At the LDA level, Al1 La2 Te1 (space group No. 63) (in the unit cell of La2InTe) shows a N(E) within ~0.2 eV of EF of 0.861 states/eV per atom.
According to HSE06, GaB3N3P (space group R3m) (remark: without LO-TO splitting) has a top zone-centre optical mode of 1201 cm⁻¹.